{"formula": "Lu2Ru", "sg": "I4/mmm", "xc": "PBEsol", "enthalpy of formation [eV per atom]": -0.36}
{"formula": "ZnNa2GeS4", "sg": "Pc, no. 7", "xc": "r2SCAN", "enthalpy of formation [eV per atom]": -0.98}